Calculated properties

* non-crystalline InGaZnO4, Ga atom (bonded to 4 O; 2.98 Å from the defect) at an O vacancy (charge +2; the missing O was bonded to 3 In and 1 Zn; nearest metals In at 2.1 Å, Zn at 2.2 Å, In at 2.4 Å, In at 2.9 Å and Ga at 3.0 Å): r2SCAN meta-GGA (remark: not checked against measurements; a learned potential made the glass; without the cell's charged background, about 0.2 eV higher per unit of positive charge; with the core hole its sign may differ) initial-state Ga 1s binding energy relative to the average for gallium in the defect-free film 0.02 eV, initial-state ΔBE(Ga 1s) vs. the same atom without the defect 0.05 eV